## W₂Se₃S, nanosheet, strained +1% along both in-plane axes
PET-OMAD-S (machine-learned potential) results
strain energy: 3.043 meV/atom
average in-plane stress (tensile positive): 1.565 N/m

## Sr₂TiPbO₆ in Amm2
HSEsol results
calculated minimum vertical band gap: 2.806 eV